DFT results

Calculations on LiCrO2 in P-3m1 with r²SCAN+U yield a density of 4.24 g/cm³.
Calculations on Ru₂CuSi in #225 with r2SCAN yield a density of 9.83 g/cm³, a cohesive energy of 5.51 eV/atom and a states at Fermi level of 1.007 per eV per atom.
Calculations on ScIn₃S₆ in #141 (no spin) with r²SCAN+rVV10 yield a density of 4.13 g/cm³ and a cohesive energy of 4.17 eV/atom.
Calculations on Sr₃Y₂Si₃ in #127 with r2SCAN yield a density of 3.73 g/cm³, an energy above competing phases of 69 meV/atom, a cohesive energy of 4.01 eV/atom and a states at Fermi level of 0.37 per eV per atom.